Simulation summary

At the r²SCAN level, cubic TiS₂ (Fd3̄m, No. 227) shows a solar absorptance αs (opaque) of 61 %, a visible light transmittance of a 10 nm film of 45 % and a mean interband ε″ (800–2500 nm) of 9.1.

At the r²SCAN level, BaAg2P4 (Fddd) shows a solar absorptance αs (opaque) of 65 %, a visible light transmittance of a 10 nm film of 42 %, a hyperbolic bandwidth of 0.00 eV and a mean interband ε″ (800–2500 nm) of 5.6.

At the r²SCAN level, cubic EuTiO₃ shows a solar absorptance αs (opaque) of 80 %, a visible light transmittance of a 10 nm film of 90 % and a mean interband ε″ (800–2500 nm) of 8.7.

According to r2SCAN+rVV10, rhombohedral CdIn₄Sb₄S (R3m, No. 160) has a solar absorptance αs (opaque) of 63 %, a visible light transmittance of a 10 nm film of 33 %, a hyperbolic bandwidth of 0.00 eV and a mean interband ε″ (800–2500 nm) of 2.3.

According to r2SCAN+rVV10, monoclinic ordered LaSb₀.₅As₀.₂₅P₀.₂₅ (P2/m, No. 10) has a solar absorptance αs (opaque) of 63 %, a visible light transmittance of a 10 nm film of 47 %, a hyperbolic bandwidth of 0.00 eV and a mean interband ε″ (800–2500 nm) of 11.

According to r2SCAN+rVV10, monoclinic Eu₂Cd₂As₃ (C2/m, No. 12) has a solar absorptance αs (opaque) of 64 %, a visible light transmittance of a 10 nm film of 40 %, a hyperbolic bandwidth of 0.00 eV and a mean interband ε″ (800–2500 nm) of 7.7.

At the r2SCAN+rVV10 level, monoclinic RbAgHfTeSeS (P2₁/m, No. 11) shows a solar absorptance αs (opaque) of 73 %, a visible light transmittance of a 10 nm film of 60 %, a hyperbolic bandwidth of 0.00 eV and a mean interband ε″ (800–2500 nm) of 0.43.

According to r²SCAN, YbCdGe (P-62m) has a solar absorptance αs (opaque) of 48 %, a visible light transmittance of a 10 nm film of 15 %, a hyperbolic bandwidth of 0.00 eV and a mean interband ε″ (800–2500 nm) of 25.

At the r²SCAN level, monoclinic Hf₂Se₃ (P2₁/m, No. 11) shows a solar absorptance αs (opaque) of 60 %, a visible light transmittance of a 10 nm film of 65 %, a hyperbolic bandwidth of 0.00 eV and a mean interband ε″ (800–2500 nm) of 25.

At the r²SCAN level, monoclinic Mo₂N₃ (Cm, No. 8) shows a solar absorptance αs (opaque) of 56 %, a visible light transmittance of a 10 nm film of 26 %, a hyperbolic bandwidth of 0.00 eV and a mean interband ε″ (800–2500 nm) of 8.3.

At the r²SCAN level, rhombohedral CaBiO₃ (R3̄, No. 148) shows a solar absorptance αs (opaque) of 81 %, a visible light transmittance of a 10 nm film of 86 %, a hyperbolic bandwidth of 0.48 eV and a mean interband ε″ (800–2500 nm) of 1.4.

According to r2SCAN+rVV10, PaHIBr (R3m) has a solar absorptance αs (opaque) of 76 %, a visible light transmittance of a 10 nm film of 91 %, a hyperbolic bandwidth of 0.16 eV and a mean interband ε″ (800–2500 nm) of 8.2.